Calculated properties

Y<sub>4</sub>AsPSe<sub>3</sub> [P-6m2]; HSEsol (remark: doubtful: it includes the strain energy of another functional's geometry); energy of mixing from Y4As2Se3 and Y4P2Se3 in the P-6m2 structure: -7.490 meV/atom